{"formula": "TaNbC2", "sg": "R-3m", "xc": "DFT-r2SCAN", "shear modulus [GPa]": 224, "E [GPa]": 546}
{"formula": "O12 Sm1 Ta3 Y2", "sg": "P2/c, no. 13", "xc": "DFT-r2SCAN", "shear modulus [GPa]": 76, "E [GPa]": 196}
{"formula": "Fe1 Mn3 Y2", "sg": "R-3m, no. 166", "xc": "DFT-r2SCAN", "shear modulus [GPa]": 35, "E [GPa]": 88}
{"formula": "Al1 Cu4 Ga3 Se8", "sg": "P-4, no. 81", "xc": "DFT-r2SCAN", "shear modulus [GPa]": 32, "E [GPa]": 83}
{"formula": "Li2 O24 Pd1 Sc4 Si8", "sg": "P-1, no. 2", "xc": "DFT-r2SCAN", "shear modulus [GPa]": 51, "E [GPa]": 128}
{"formula": "scheelite-type BaMoO4", "sg": "I41/a, no. 88", "xc": "DFT-r2SCAN", "shear modulus [GPa]": 26, "E [GPa]": 68}
{"formula": "Al7 B1 N8", "sg": "P3m1, no. 156", "xc": "DFT-r2SCAN", "shear modulus [GPa]": 140, "E [GPa]": 346}
{"formula": "Ba6 In2 Na1 O6", "sg": "I4/mmm, no. 139", "xc": "DFT-r2SCAN", "shear modulus [GPa]": 30, "E [GPa]": 76}